First-principles data

Q: What does r²SCAN give for an O atom (bonded to 3 In and 1 Zn; 2.44 Å from the defect) at an O vacancy (charge 0; the missing O was bonded to 3 In and 1 Ga; nearest metals In at 1.6 Å, In at 2.2 Å, In at 2.5 Å, Ga at 2.6 Å and Zn at 3.4 Å) in low-density non-crystalline InGaZnO4 (mass density 4.75 g/cm³) (remark: such values missed their lab check; a learned potential made the glass; the sign means little, as η is near 1)?
A: The ¹⁷O C_Q is 1.46 MHz and the quadrupolar asymmetry parameter ηQ is 0.91.